DFT results

According to DFT (PBEsol), Ag<sub>2</sub>Ba<sub>2</sub>SeTeF<sub>2</sub> (P4mm) (biaxially strained by +3% in the (100) plane, cell otherwise fixed) has a lowest q = 0 optical phonon frequency ν<sub>opt</sub> (minus sign if imaginary) of 33.14 cm^-1. At the DFT (r2SCAN) level, AgLaSrSe<sub>3</sub> (Cmcm) shows a lowest q = 0 optical phonon frequency ν<sub>opt</sub> (minus sign if imaginary) of 40.05 cm^-1. At the DFT (PBEsol) level, GaCuNiLa (R3m) shows a lowest q = 0 optical phonon frequency ν<sub>opt</sub> (minus sign if imaginary) of 85.92 cm^-1, an ab-plane electron-phonon resistivity at 300 K of 22.10 μΩ-cm, a phonon-limited electrical resistivity ρ<sub>c</sub> at 300 K of 69.63 μΩ-cm, an electron-phonon coupling constant λ of 0.493 and an electron mean free path at 300 K of 4.757 nm. At the DFT (LDA) level, ordered MgBr<sub>0.5</sub>I<sub>1.5</sub> (Pm) shows a lowest q = 0 optical phonon frequency ν<sub>opt</sub> (minus sign if imaginary) of 64.36 cm^-1, an average high-frequency dielectric constant of 4.343 and an orientationally averaged refractive index in the long-wavelength limit of 2.084. According to hybrid DFT (HSE06), LaCu2HgSi (I4mm) (on the lattice of LaZn2HgSi) has a lowest q = 0 optical phonon frequency ν<sub>opt</sub> (minus sign if imaginary) of 58.89 cm^-1. At the SevenNet-0 (machine-learned potential) level, PbAgKF<sub>6</sub> (P312) shows a lowest q = 0 optical phonon frequency ν<sub>opt</sub> (minus sign if imaginary) of 31.02 cm^-1. At the hybrid DFT (HSE06) level, ordered Cd<sub>0.2</sub>Zn<sub>0.8</sub>O (R3m) (+3% (0001) biaxial strain) shows a lowest q = 0 optical phonon frequency ν<sub>opt</sub> (minus sign if imaginary) of 46.01 cm^-1. At the MACE-MPA-0 (machine-learned potential) level, Co5Al3 (Im-3m) shows a lowest q = 0 optical phonon frequency ν<sub>opt</sub> (minus sign if imaginary) of 102.2 cm^-1.